Compound; Symmetry; System; Theory; Remark; Result
Cu2AlInBr8; C2; 1:1 superlattice; PET-OMAD-S (machine-learned potential); -; "Hill-averaged shear modulus G_H 5.64 GPa; VRH-averaged elastic modulus E 13.48 GPa; Voigt-Reuss-Hill Poisson ratio ν_VRH 0.195; aggregate compressional wave velocity V_P 1.880 km/s; transverse elastic wave velocity in the polycrystal 1.157 km/s; Debye temperature from elastic wave velocities 122.6 K"
Cs2CaMgSb2; P-4m2; -; PET-OMat-S (machine-learned potential); -; "Hill-averaged shear modulus G_H 11.03 GPa; VRH-averaged elastic modulus E 27.29 GPa; elastic modulus C11 39.49 GPa; elastic modulus C12 8.15 GPa; elastic modulus C13 9.96 GPa; elastic modulus C33 23.81 GPa"
SrEu2Bi2; P-3m1; -; PET-OMat-S (machine-learned potential); -; "Hill-averaged shear modulus G_H 13.58 GPa; VRH-averaged elastic modulus E 35.24 GPa; elastic modulus C11 50.38 GPa; elastic modulus C12 22.42 GPa; elastic modulus C13 20.79 GPa; elastic modulus C33 36.15 GPa"
Y3ZrIr4; P4/mmm; -; PET-OMAD-S (machine-learned potential); -; "Hill-averaged shear modulus G_H 45.42 GPa; VRH-averaged elastic modulus E 123.3 GPa; elastic modulus C11 179.6 GPa; elastic modulus C12 122.3 GPa; elastic modulus C13 125.8 GPa; elastic modulus C33 198.3 GPa"
Ti2TaNb; P21/m; 2 + 2 superlattice; MACE-MPA-0 (machine-learned potential); doubtful: it relaxed to a cell whose proportions differ from the given one's by over 8%; "Hill-averaged shear modulus G_H 25.65 GPa; VRH-averaged elastic modulus E 72.31 GPa; Voigt-Reuss-Hill Poisson ratio ν_VRH 0.409; aggregate compressional wave velocity V_P 4.393 km/s; transverse elastic wave velocity in the polycrystal 1.722 km/s; Debye temperature from elastic wave velocities 222.8 K"
CuBSeS; I212121; 1:1 superlattice; SevenNet-0+D3(BJ) (machine-learned potential); -; "Hill-averaged shear modulus G_H 31.45 GPa; VRH-averaged elastic modulus E 85.97 GPa; highest Γ-point phonon frequency of the simulation cell 583.1 cm-1; Voigt-Reuss-Hill Poisson ratio ν_VRH 0.367; aggregate compressional wave velocity V_P 5.410 km/s; transverse elastic wave velocity in the polycrystal 2.482 km/s"
TiMoCu; P4/nmm; -; SevenNet-l3i5 (machine-learned potential); -; "Hill-averaged shear modulus G_H 41.70 GPa; VRH-averaged elastic modulus E 114.1 GPa; elastic modulus C11 175.0 GPa; elastic modulus C12 125.4 GPa; elastic modulus C13 122.3 GPa; elastic modulus C33 212.0 GPa"
ZrSnGe2O8; Cmmm; 1:1 superlattice; rigid-ion Morse (force field); -; "Hill-averaged shear modulus G_H 136.2 GPa; VRH-averaged elastic modulus E 347.9 GPa; Voigt-Reuss-Hill Poisson ratio ν_VRH 0.277; aggregate compressional wave velocity V_P 8.467 km/s; transverse elastic wave velocity in the polycrystal 4.702 km/s; Debye temperature from elastic wave velocities 704.2 K"